DFT results

elementary step CH3CH2I* → CH3CHI* + H* on PF3-covered Ir(111) with 2.9 preadsorbed PF3 per nm², 1.03 nm² cell | r2SCAN+rVV10//rev-vdW-DF2 (remark: the same calculation in rev-vdW-DF2 missed its lab check on clean surfaces' barriers; an adsorbed state may be short-lived; further bonds break past the saddle) | activation barrier for the back reaction starting from separately adsorbed products: 0.86 eV
the second intermediate in the aqueous cleavage of the Si-N bond of Si(NHSiH3)2(OH)-NHSiH3 (a cluster model of silicon nitride) by HF2⁻, 3 further explicit waters, etchant at 1 mol/L, associative path; at this point: adduct | B3LYP-D4/C-PCM | Si–N distance to the leaving group: 1.729 Å | new bond–leaving group bond angle: 91 deg
polar orthorhombic (Pca21) ZrO2 with Y on 3.12% of the cation sites and H on 1.56% of the anion sites, stress-free, one quasi-random Zr31YO63H cell, single domain, axis 1 the long one and 3 along the polarization as counted from fluorite | r2SCAN (remark: not checked against measurements) | piezoelectric coefficient e33: -1.42 C/m² | piezoelectric coefficient e31: -1.82 C/m² | piezoelectric coefficient e32: -1.84 C/m² | piezoelectric coefficient e15: -0.28 C/m² | piezoelectric coefficient e24: 0.71 C/m²
α-quartz silica, (P_Si + Mg_Si) complex, net spin 1 μB at charge +2 and 0 μB at charge +1 | HSE06 (remark: it has rearranged away from the named sites; such energies were too low in their lab check) | classical (Franck-Condon) emission energy for radiative electron capture at charge +2: 5.52 eV | vertical photoionisation energy for hole release from charge state +2: 2.30 eV
monoclinic gallium oxide, (Sn_Ga + C_O) complex, charge +1, on the O site with 3 Ga at 1.84 to 1.94 Å and the Ga site with 6 O at 1.94 to 2.07 Å, atom: C with 1 O at 1.58 Å, 2 Ga at 1.94 Å and 1 Sn at 2.09 Å, part of the defect | r2SCAN | ground-state Bader charge of C: -0.77 e
otherwise H-covered cubic SiC(001)-2×1 (3C polytype), reaction H(g) + SiH2Cl* → SiH2* + HCl(g) (abstraction by a radical) at a surface Si atom, a neighbouring Si bears H, 1.52 nm² cell | transition-state theory on RPBE//r2SCAN+rVV10 (remark: r2SCAN+rVV10 missed its lab check on barriers) | lg(r/s⁻¹) per free surface site, gas → TS, 1 Torr, 1100 °C: 4.2 | lg(r/s⁻¹) per free surface site, gas → TS, 1 Torr, 1350 °C: 4.5 | lg(r/s⁻¹) per free surface site, gas → TS, 1 Torr, 1600 °C: 4.7
β-Si3N4(0001) with 6.0 OH/nm² and 6.0 NH/nm², band of the Si-O stretch of OH bonded to Si (2 modes per cell) at the reacting site before the step O-H* + SiMe3(NMe2) → O-SiMe3* + HNMe2, 1.5 nm² cell | r2SCAN+rVV10 | mean internuclear distance r of the bonds taking part in the stretch: 1.632 Å | axial component of the bond's Cartesian interatomic force constant: 26.0 eV/Å²
Ru(acac)2(CO)2(ads) → Ru(acac)2(CO)(ads) + CO(ads) on Al-precovered Ru(0001) (13.2 Al/nm²), 1.59 nm² cell, acac: acetylacetonate | RPBE//rev-vdW-DF2 (remark: the surface itself rearranges; the barrier may be far too high, as the path may not begin at the reactant's lowest pose; the search may have missed a lower arrangement of the layer) | activation barrier relative to the adsorbed reactant: 1.41 eV
a-Si2N2O with NH2, OH and NH surface densities of 1.7, 3.4 and 3.4 nm⁻², band of the O-H stretch of OH bonded to Si (one mode per cell), 1.2 nm² cell | PBEsol (remark: one small patch, and a learned potential made the glass) | mean internuclear distance r of the bonds taking part in the stretch: 0.973 Å
MoSi2 (I4/mmm), Mo-Si divacancy | RPBE + transition-state theory with r2SCAN vibrations (remark: the same calculation in r2SCAN missed its lab check on diffusion in compounds; a lower path may exist; uses lower magnetic states in which it wasn't relaxed) | log10 of the defect diffusion coefficient along the c axis in cm²/s at 300 °C: -38.6
tantalum nitride (TaN) (P-6m2), osmium diffusing by the vacancy mechanism, on N's site, paired with a vacancy of N | optB86b-vdW on r2SCAN geometries (remark: not checked against measurements; may not be converged with the cell's size) | impurity–vacancy binding energy (positive if attractive): 2.38 eV
boron nitride (BN) (F-43m), boron recoil atom, bonded to 4 N, 184-atom cell at 0 K, kicked along [0.34 0.92 -1], 49° from pointing at a bonded neighbour, on a line that passes 0.6 Å from the B atom 2.5 Å ahead, one trajectory after a recoil of 74 eV | r2SCAN molecular dynamics | time of maximum E_pot: 31.8 fs | distance of the primary knock-on atom (PKA) from its initial position when the potential energy is highest: 3.12 Å | B–B distance of closest approach in the simulation cell: 1.03 Å | minimum B–N distance reached in the cell: 0.87 Å | N–N distance of closest approach in the simulation cell: 1.74 Å